Crystal & Symmetry & Method & Result \\
\hline
Er3Os & Pnma & DFT (r2SCAN) & avg. Bader charge (Er) 0.99 e; avg. Bader charge (Os) -2.96 e \\
BaPd2Si2 & Cmcm & DFT (r2SCAN) & avg. Bader charge (Ba) 1.34 e; avg. Bader charge (Pd) -0.83 e; avg. Bader charge (Si) 0.16 e \\
Al7Ca6FO16 & I-42d & DFT (r2SCAN) & average volume per atom 14.2 Å³ per atom \\
Ni4Pd8Y & I4/mmm & DFT (r2SCAN) & EFG Vzz (Y) -0.13 ×10²¹ V/m²; (Vxx − Vyy)/Vzz at the Y site 0.00; EFG Vzz (Ni) -4.02 ×10²¹ V/m²; (Vxx − Vyy)/Vzz at the Ni site 0.49; unsigned quadrupole coupling constant (QCC) of Ni 15.8 MHz; highest ν_NQR(Ni) 8.19 MHz \\
BaLa2FeN4 & Cmcm & DFT (r2SCAN) & bulk modulus 99 GPa \\
Th6TcIn2 & P-62m & DFT (r2SCAN) & worst-axis ρ0λ 28.4 ×10⁻¹⁶ Ω m² \\
BaCuS3Sr & Cmcm & r2SCAN+rVV10 & magnetic moment per atom 0.00 μ_B/atom \\
Ba2GaIn3Pd4 & P-4m2 & DFT (r2SCAN) & E_f -0.66 eV/atom \\